First-principles data

With DFT-r2SCAN, we obtain for an O atom (bonded to 2 In and 2 Zn; 3.77 Å from the defect) at interstitial H (charge -1; as a hydroxyl; nearest metals Zn at 2.3 Å, Zn at 2.4 Å, In at 2.5 Å, Zn at 2.8 Å and Zn at 3.1 Å) in amorphous In-Ga-Zn oxide (In:Ga:Zn = 1:1:2) (remark: not checked against measurements; a learned potential made the glass; metals trap two of the electrons, and in HSE06 such forms are almost never as stable as charge +1; without the cell's charged background, about 0.2 eV higher per unit of positive charge; with the core hole its sign may differ) an O 1s binding energy shift in the initial-state approximation, relative to the O mean in the pristine film of 0.13 eV and a change in the atom's initial-state O 1s binding energy on introducing the defect of -0.06 eV.
Calculations on an O atom (bonded to 2 In, 1 Ga and 1 Zn; to 1 In, 1 Ga and 1 Zn without the defect; 2.98 Å from the defect) at an O vacancy (charge +2; the missing O was bonded to 1 In and 1 Ga; nearest metals In at 2.4 Å, Ga at 2.5 Å, In at 3.0 Å, Ga at 3.3 Å and Zn at 3.3 Å) in low-density amorphous structure of InGaZnO4 at 4.75 grams per cubic centimetre with DFT-r2SCAN (remark: not checked against measurements; a learned potential made the glass; includes a lasting rearrangement of the glass; without the cell's charged background, about 0.2 eV higher per unit of positive charge; with the core hole its sign may differ) yield an O 1s binding energy shift in the initial-state approximation, relative to the O mean in the pristine film of 0.48 eV and a change in the atom's initial-state O 1s binding energy on introducing the defect of 0.39 eV.
Calculations on an O atom (bonded to 3 In; 2.90 Å from the defect) at an O vacancy (charge +2; the missing O was bonded to 1 In, 1 Ga and 1 Zn; nearest metals Zn at 2.2 Å, In at 2.2 Å, Ga at 2.3 Å, Zn at 3.3 Å and In at 3.4 Å) in amorphous In-Ga-Zn oxide (In:Ga:Zn = 4:2:3) with DFT-r2SCAN (remark: not checked against measurements; a learned potential made the glass; without the cell's charged background, about 0.2 eV higher per unit of positive charge; with the core hole its sign may differ) yield an O 1s binding energy shift in the initial-state approximation, relative to the O mean in the pristine film of 0.06 eV and a change in the atom's initial-state O 1s binding energy on introducing the defect of 0.11 eV.
With DFT-r2SCAN, we obtain for an O atom (bonded to 1 In and 2 Ga; 2.78 Å from the defect) at an O vacancy holding one H (charge -1; as H on metal; the missing O was bonded to 1 In, 1 Ga and 2 Zn; nearest metals Ga at 1.5 Å, Zn at 1.9 Å, Zn at 2.6 Å, In at 2.7 Å and Ga at 3.6 Å) in amorphous In-Ga-Zn oxide (In:Ga:Zn = 1:3:2) (remark: not checked against measurements; a learned potential made the glass; it may ionize in a larger cell; metals trap two of the electrons, and in HSE06 such forms are almost never as stable as charge +1; without the cell's charged background, about 0.2 eV higher per unit of positive charge; with the core hole its sign may differ) an O 1s binding energy shift in the initial-state approximation, relative to the O mean in the pristine film of -0.82 eV and a change in the atom's initial-state O 1s binding energy on introducing the defect of -0.84 eV.
With DFT-r2SCAN, we obtain for an O atom (bonded to 2 In and 1 Ga; 3.24 Å from the defect) at an O vacancy holding one H (charge +1; as H on metal; the missing O was bonded to 2 In and 1 Ga; nearest metals Ga at 1.7 Å, In at 2.1 Å, In at 3.3 Å, In at 3.5 Å and Ga at 3.6 Å) in amorphous In-Ga-Zn-O (In:Ga:Zn = 2:3:1) (remark: not checked against measurements; a learned potential made the glass; without the cell's charged background, about 0.2 eV higher per unit of positive charge; with the core hole its sign may differ) an O 1s binding energy shift in the initial-state approximation, relative to the O mean in the pristine film of -0.20 eV and a change in the atom's initial-state O 1s binding energy on introducing the defect of 0.06 eV.
With DFT-r2SCAN, we obtain for an O atom (bonded to 2 In and 2 Zn; 3.75 Å from the defect) at an O vacancy (charge 0; the missing O was bonded to 1 In, 1 Ga and 2 Zn; nearest metals Ga at 1.5 Å, In at 2.0 Å, Zn at 2.1 Å, Zn at 2.8 Å and Zn at 2.9 Å) in amorphous In-Ga-Zn-O (In:Ga:Zn = 5:1:6) (remark: not checked against measurements; a learned potential made the glass; with the core hole its sign may differ) an O 1s binding energy shift in the initial-state approximation, relative to the O mean in the pristine film of -0.20 eV and a change in the atom's initial-state O 1s binding energy on introducing the defect of -0.15 eV.
With DFT-r2SCAN, we obtain for an O atom (neighbours Ga at 1.82 Å (which has 4 O), Zn at 1.98 Å (4 O), Zn at 2.16 Å (4 O), Zn at 2.19 Å (5 O); 2.8 Å from the defect) at an O vacancy holding one H (charge +1; as H on metal; the missing O was bonded to 2 Ga and 2 Zn; nearest metals Ga at 1.9 Å, Zn at 2.1 Å, Zn at 2.5 Å, Ga at 3.0 Å and Zn at 3.1 Å) in amorphous In-Ga-Zn oxide (In:Ga:Zn = 1:3:6) (remark: not checked against measurements; a learned potential made the glass; without the cell's charged background, about 0.2 eV higher per unit of positive charge; with the core hole its sign may differ) an O 1s binding energy shift in the initial-state approximation, relative to the O mean in the pristine film of -0.18 eV and a change in the atom's initial-state O 1s binding energy on introducing the defect of 0.30 eV.
With DFT-r2SCAN, we obtain for an O atom (bonded to 1 In and 2 Ga; 2.74 Å from the defect) at interstitial H (charge +1; as a hydroxyl; nearest metals Ga at 2.5 Å, Ga at 2.7 Å, In at 2.7 Å, In at 2.7 Å and Ga at 2.8 Å) in a-In-Ga-O (cation ratio In:Ga = 1:1) (remark: not checked against measurements; a learned potential made the glass; without the cell's charged background, about 0.2 eV higher per unit of positive charge; with the core hole its sign may differ) an O 1s binding energy shift in the initial-state approximation, relative to the O mean in the pristine film of 0.27 eV and a change in the atom's initial-state O 1s binding energy on introducing the defect of 0.00 eV.
With DFT-r2SCAN, we obtain for an O atom (neighbours In at 2.10 Å (which has 4 O), In at 2.12 Å (5 O), In at 2.21 Å (5 O); 2.67 Å from the defect) at an O vacancy holding one H (charge +1; as H on metal; the missing O was bonded to 3 In; nearest metals In at 2.2 Å, In at 2.2 Å, In at 2.3 Å, In at 3.8 Å and In at 3.8 Å) in In2O3 with an amorphous structure (remark: not checked against measurements; a learned potential made the glass; without the cell's charged background, about 0.2 eV higher per unit of positive charge; with the core hole its sign may differ) an O 1s binding energy shift in the initial-state approximation, relative to the O mean in the pristine film of 0.17 eV and a change in the atom's initial-state O 1s binding energy on introducing the defect of 0.38 eV.
With DFT-r2SCAN, we obtain for an O atom (bonded to 3 Ga; 2.84 Å from the defect) at interstitial H (charge +1; as a hydroxyl; nearest metals Ga at 2.4 Å, Ga at 2.5 Å, Ga at 2.5 Å, Ga at 2.7 Å and Ga at 2.8 Å) in Ga2O3 with an amorphous structure (remark: not checked against measurements; a learned potential made the glass; without the cell's charged background, about 0.2 eV higher per unit of positive charge; with the core hole its sign may differ) an O 1s binding energy shift in the initial-state approximation, relative to the O mean in the pristine film of -0.08 eV and a change in the atom's initial-state O 1s binding energy on introducing the defect of -0.07 eV.
With DFT-r2SCAN, we obtain for an O atom (bonded to 1 In, 1 Ga and 1 Zn; 2.69 Å from the defect) at interstitial H (charge -1; as H on metal; nearest metals Ga at 1.8 Å, In at 1.9 Å, Ga at 2.8 Å, In at 3.1 Å and In at 3.3 Å) in amorphous In-Ga-Zn-O (In:Ga:Zn = 2:2:1) (remark: not checked against measurements; a learned potential made the glass; usually not the lowest form at this charge; without the cell's charged background, about 0.2 eV higher per unit of positive charge; with the core hole its sign may differ) an O 1s binding energy shift in the initial-state approximation, relative to the O mean in the pristine film of -0.38 eV and a change in the atom's initial-state O 1s binding energy on introducing the defect of -0.35 eV.
With DFT-r2SCAN, we obtain for an O atom (bonded to 2 In, 1 Ga and 1 Zn; 2.58 Å from the defect) at an O vacancy holding two H (charge 0; as two H on metals; the missing O was bonded to 1 In, 1 Ga and 2 Zn; nearest metals Zn at 2.0 Å, Zn at 2.0 Å, Ga at 2.5 Å, In at 2.8 Å and Zn at 3.1 Å) in amorphous In-Ga-Zn-O (In:Ga:Zn = 2:1:2) (remark: not checked against measurements; a learned potential made the glass; includes a lasting rearrangement of the glass; with the core hole its sign may differ) an O 1s binding energy shift in the initial-state approximation, relative to the O mean in the pristine film of 0.18 eV and a change in the atom's initial-state O 1s binding energy on introducing the defect of 0.22 eV.
With DFT-r2SCAN, we obtain for an O atom (neighbours Ga at 1.91 Å (which has 5 O), Ga at 1.92 Å (5 O), Zn at 2.02 Å (5 O); 2.94 Å from the defect) at an O vacancy (charge 0; the missing O was bonded to 2 Ga and 2 Zn; nearest metals Ga at 1.5 Å, Ga at 1.7 Å, Zn at 2.5 Å, Zn at 2.6 Å and Ga at 3.3 Å) in a-Ga-Zn-O (cation ratio Ga:Zn = 5:1) (remark: not checked against measurements; a learned potential made the glass; with the core hole its sign may differ) an O 1s binding energy shift in the initial-state approximation, relative to the O mean in the pristine film of -0.20 eV and a change in the atom's initial-state O 1s binding energy on introducing the defect of -0.30 eV.